Simulation summary

compound & system & theory & remark & base-10 logarithm of the rate constant (s⁻¹) at 1000 °C, with the adsorbed state as the initial state \\
\hline
otherwise H-passivated Si(001)-2×1 surface with rebonded SB steps & reaction H2O(g) → OH* + H* (dissociative adsorption) at the two atoms of the upper terrace's last dimer (bare Si and bare Si), 4.73 nm² cell & transition-state theory on HSE06-D3(BJ)//r²SCAN+rVV10 & r2SCAN+rVV10 missed its lab check on barriers & 12.2 \\